Calculated properties

Calculations on ruthenium at the zinc position (Ru_Zn) in magnesium zinc selenide MgZn7Se8 (F-43m, #216) (alloy with ordered site occupancy, 4b crystallographic site with 4 adjacent selenium atoms, 2.47 Å away on average) with HSE06 yield a dNN(Ru–Se) at q = +2 of 2.36 Å, an off-centre displacement of the Ru atom at charge +2 of 0.04 Å, a dNN(Ru–Se) at q = +1 of 2.40 Å, an off-centre displacement of the Ru atom at charge +1 of 0.06 Å, a dNN(Ru–Se) at q = 0 of 2.54 Å and an off-centre displacement of the Ru atom at charge 0 of 0.02 Å. With r²SCAN+rVV10, we obtain for ruthenium at the germanium position (Ru_Ge) in cristobalite-like germanium(IV) selenide (I-42d, #122) a dNN(Ru–Se) at q = +1 of 2.31 Å, an off-centre displacement of the Ru atom at charge +1 of 0.02 Å, a dNN(Ru–Se) at q = 0 of 2.33 Å, an off-centre displacement of the Ru atom at charge 0 of 0.01 Å, a dNN(Ru–Se) at q = -1 of 2.34 Å and an off-centre displacement of the Ru atom at charge -1 of 0.23 Å.